DFT results

a-Al₀.₂₇Hf₀.₂₆W₀.₂₄Nb₀.₂₃Ox was studied in r2SCAN+rVV10 (remark: a learned potential made the glass), where its density equals 5.617 g/cm^3, its E equals 78.2 GPa, its average number of nearest neighbors per cation equals 5.21, its mean bond distance equals 1.926 Å and its formation energy per atom equals -2.93 eV atom⁻¹.

Within DFT-r2SCAN, a-Ge–Sb–S (29 at.% Ge, 11 at.% Sb and 60 at.% S) (remark: a learned potential made the glass) is found to have a dielectric constant κ (static) of 11.3.

amorphous La85Al9Si6 oxynitride with 6% N was studied in r2SCAN with HSE06's shift (remark: a learned potential made the glass), where its theoretical Tauc band gap equals 4.09 eV and its refractive index (633 nm) equals 2.081.

amorphous Hf54Ta37La9 oxide was studied in r2SCAN with HSE06's shift (remark: a learned potential made the glass), where its theoretical Tauc band gap equals 4.95 eV and its refractive index (633 nm) equals 2.119.

Within r2SCAN+rVV10, amorphous Ge44As6Te50 (remark: a learned potential made the glass) is found to have a density of 5.475 g/cm^3, an E of 27.6 GPa, an average CN of 2.98, a mean bond distance of 2.678 Å and a formation energy per atom of 0.0669 eV atom⁻¹.

Within DFT-r2SCAN, Fe–Ta–P metallic glass (77 at.% Fe, 7 at.% Ta and 16 at.% P) (remark: a learned potential made the glass) is found to have a density of 8.192 g/cm^3, an average CN of 12.5, a mean bond distance of 2.597 Å and a formation energy per atom of -0.0873 eV atom⁻¹.

a-In₀.₃Sn₀.₂₉Al₀.₂₄Ge₀.₁₇Ox was studied in r2SCAN+rVV10 (remark: a learned potential made the glass), where its density equals 5.635 g/cm^3, its E equals 120 GPa, its average number of nearest neighbors per cation equals 5.31, its mean bond distance equals 2.003 Å and its formation energy per atom equals -2.08 eV atom⁻¹.

a-Ti₀.₆₁Al₀.₃₉Ox was studied in r2SCAN with HSE06's shift (remark: a learned potential made the glass), where its theoretical Tauc band gap equals 4.11 eV and its refractive index (633 nm) equals 2.187.

Within r2SCAN+rVV10, a-Zn₀.₅Ga₀.₃₂Sn₀.₁₈Ox (remark: a learned potential made the glass) is found to have a density of 5.744 g/cm^3, an E of 110 GPa, an average number of nearest neighbors per cation of 4.65, a mean bond distance of 1.977 Å and a formation energy per atom of -1.76 eV atom⁻¹.

a-Sn₀.₄₁Ga₀.₂₇In₀.₁₈Al₀.₁₄Ox was studied in DFT-r2SCAN (remark: a learned potential made the glass), where its dielectric constant κ (static) equals 13.6.

Within r2SCAN+rVV10, a-Sn₀.₇₁Zn₀.₂₂Ga₀.₀₇Ox (remark: a learned potential made the glass) is found to have a density of 6.296 g/cm^3, an E of 122 GPa, an average number of nearest neighbors per cation of 5.46, a mean bond distance of 2.043 Å and a formation energy per atom of -1.74 eV atom⁻¹.

a-HfNbOx (Hf:Nb = 88:12) was studied in r2SCAN with HSE06's shift (remark: a learned potential made the glass), where its theoretical Tauc band gap equals 4.49 eV and its refractive index (633 nm) equals 2.131.